First-principles data

| compound | case | method | remark | result |
|---|---|---|---|---|
| amorphous In-Ga-Zn oxide (In:Ga:Zn = 1:3:2) | O atom (bonded to 1 In, 1 Ga and 2 Zn at 1.83 to 2.22 Å), defect-free, quenched sample 6 | r2SCAN with semicore states | such values missed their lab check; a learned potential made the glass | ¹⁷O NMR quadrupolar coupling parameter C_Q -4.22 MHz |
| hydroxyl-terminated wurtzite ZnO(0001) with bridging OH at a surface density of 5.6 nm⁻² | surface Zn atom (bonded to 3 O, and to P of the adsorbate; 1.4 Å below the adsorbate-free surface's top heavy atom) beside intact adsorbed PH3, θ = 0.92 nm⁻² | r2SCAN on r2SCAN+rVV10 geometries | the slab has an unscreened polarization field; a bond of the surface opens | initial-state Bader charge of Zn (no core hole) 1.19 e; Bader charge of Zn with the core hole (hole charge included) 1.75 e |
| bare m-HfO$_{2}$($\bar{1}$11) surface | C atom (in C4H12HfN2; bonded to 3 H and N; one of 4 alike) of the adsorbed product of the step Hf(NMe2)3* → Hf(NMe2)2* + NMe2* (earlier: Hf(NMe2)4 dissociates at its bond to NMe2), θ = 0.76 nm⁻² | PBEsol ΔSCF on r2SCAN+rVV10 geometries | its lab check passed, but had no case like this; the product may have lower forms | C 1s core ionization energy (relative to the vacuum level of the surface with no adsorbate, calibrated using one experimental peak) 290.27 eV |
| a-GaZnO (Ga:Zn = 1:2) | O atom (bonded to 4 Zn; 2.73 Å from the defect) at an O vacancy holding two H (charge +2; as one H on metal and a hydroxyl; the missing O was bonded to 4 Zn; nearest metals Zn at 1.8 Å, Zn at 1.9 Å, Zn at 2.1 Å, Zn at 2.4 Å and Zn at 3.4 Å) | HSE06 on r2SCAN geometries | such values missed their lab check; a learned potential made the glass | ¹⁷O NMR quadrupolar coupling parameter C_Q 3.69 MHz |
| ZrSSe/ZrSe$_{2}$ heterobilayer (ZrSSe on top, S-Zr-Se from the bottom) with the top layer slid 7/12 of the long cell diagonal from AbC CaB stacking | site labels read bottom to top with capitals for anions, layers strained to one common lattice, AbC AbC stacking at 1/3 | r2SCAN+rVV10 | not checked against measurements | interlayer sliding energy measured from the AbC AbC registry 27.32 meV per unit cell; interlayer spacing d (between the facing atomic planes) 3.212 Å; potential step (top vacuum minus bottom vacuum) -107.1 mV |
| gaseous Pd(PF3)2 | name: bis(trifluorophosphine)palladium | G0W0@ωB97X-D3(BJ)//ωB97X-D3(BJ) | not checked against measurements | binding energy of occupied level 1 counted down from the HOMO, degenerate levels counted once 9.1 eV; binding energy of occupied level 2 counted down from the HOMO, degenerate levels counted once 9.6 eV; binding energy of occupied level 3 counted down from the HOMO, degenerate levels counted once 9.8 eV; binding energy of occupied level 4 counted down from the HOMO, degenerate levels counted once 10.4 eV; binding energy of occupied level 5 counted down from the HOMO, degenerate levels counted once 13.0 eV; binding energy of occupied level 6 counted down from the HOMO, degenerate levels counted once 14.4 eV |
| diffusion of the O self-interstitial along the (01-12) twin boundary in corundum Al2O3 | in the 0 charge state | r²SCAN | this method missed its lab check | segregation energy of the defect from the Al$_{2}$O$_{3}$ lattice interior (negative = trapped at the boundary) -0.82 eV |
| t-phase Hf$_{0.5}$Zr$_{0.5}$O$_{2}$ (P42/nmc) with 3.12% Zn (cation-site basis) and 1.56% compensating O vacancies (O-site basis) | in-plane cell vectors of the polar phase's (001) plane scaled by -2% biaxial strain, own orientation of lowest energy, one special quasi-random Zr$_{16}$Hf$_{15}$ZnO$_{63}$ cell | r2SCAN+rVV10 | this method missed its lab check | relative energy with respect to the ferroelectric Pca2_1 film 27.2 meV per formula unit |
| Al(iPr-amd)Cl$_{2}$ on the Al-terminated NiAl(100) surface | iPr-amd: N,N'-diisopropylacetamidinate | optB88-vdW//rev-vdW-DF2 | the same calculation in rev-vdW-DF2 missed its lab check on binding energies | harmonic ΔG$_{ads}$ at 200 °C, 10 Pa -1.15 eV; harmonic ΔG$_{ads}$ at 300 °C, 10 Pa -0.80 eV; harmonic ΔG$_{ads}$ at 400 °C, 10 Pa -0.46 eV |
| (101) surface of α-cristobalite SiO$_{2}$ with 4.9 Q³ silanols/nm² | band of the O-H stretch of weakly hydrogen-bonded OH bonded to Si (the higher in wavenumber of 2 such; 2 modes per cell) at the reacting site before the step O-SiMe3* + MoO2Cl2 → O-MoO2Cl* + SiMe3Cl (earlier: SiMe3(NMe2) binds at O-H and loses NMe2 as HNMe2), simulation cell of 1.6 nm² | rev-vdW-DF2 | not checked against measurements | IR intensity per cell from the dynamic dipole normal to the surface 1.4 km/mol |
| pristine Ru(0001) | band of the symmetric Ga-C stretch of CH3 bonded to Ga (one mode per cell) at the reacting site after the step GaMe3 → GaMe2* + Me*, simulation cell of 1.0 nm² | rev-vdW-DF2 | not checked against measurements; the product may have lower forms | IR intensity per cell from the dynamic dipole normal to the surface 4.2 km/mol |
| wet-etch step in which aqueous H$_{2}$O$_{2}$ breaks the Sc-O bond of the Sc$_{2}$O$_{3}$ cluster model ScF$_{2}$(H$_{2}$O)-OSc(OH)$_{2}$(H$_{2}$O) while keeping its own O-O bond | 3 additional explicit water molecules, 1 M etchant, pathway in which the metal first binds the incoming group | PBE0-D3(BJ)/SMD//B3LYP-D4 | this method missed its lab check; in ωB97M-V/SMD it lies below a neighboring minimum, so is no barrier from that side; includes the metal's uptake of water; the metal may hold too few waters; forms with a further bridge, which can be much lower, were left out | TS2 free energy referenced to the free reactants (H-transfer step, T = 25 °C) -66.8 kJ/mol; Gibbs free energy change at 25 °C from the isolated reactants to the third transition state (transfer of hydrogen) -79.9 kJ/mol |
| bare rutile TiO2(110) | ordered monolayer of the thiol C11H24OS (R-SH → RS* + H*, R = 11-hydroxyundecyl, H* on a surface anion), 5.23 molecules per nm², 2 per cell | rev-vdW-DF2 | sensitive to the slab's thickness; not every molecule is bonded to the surface; protons moved, so the layer isn't quite the equation's product | number of gauche defects in the chains 0 per cell; average number of bonds between adsorbate and surface, N$_{b}$ 0.5 per molecule; molecule–substrate bond length d(S–Ti) 2.39 Å |
| an adlayer of NH3 on Ir(100) | 1.19 nm² cell | rev-vdW-DF2 | at best metastable in rev-vdW-DF2; a forced packing, past saturation | electron work function at a surface coverage of 8.4 nm⁻² 2.43 eV; mean net charge per adsorbate from Bader analysis, coverage 8.4 per nm² 0.00 e |
| bare (100)-oriented TiN surface | one impact of a neutral 50 eV Ar atom, incident at 55° from the normal, on a line that passes 1.00 Å from N at the top and 0.68 Å from Ti 0.2 Å below the top, slab at 0 K | r2SCAN molecular dynamics | not checked against measurements; one trajectory, not a mean | kinetic energy E$_{k}$ of Ar after scattering from the surface 25.20 eV; Ar energy retention on reflection 50.4 %; exit angle of the scattered Ar from the surface normal 54 degrees; angle between the incident and final velocities of the scattered Ar 72 degrees |
| TaH$_{2}$(CH$_{3}$O)$_{3}$ + BH$_{3}$ → TaH$_{3}$(CH$_{3}$O)$_{2}$ + BH$_{2}$OCH$_{3}$ (gas-phase ligand exchange) | - | PW6B95-D3(BJ)//ωB97X-D3(BJ) | not checked against measurements | ΔH of reaction at 298 K -14.4 kJ/mol |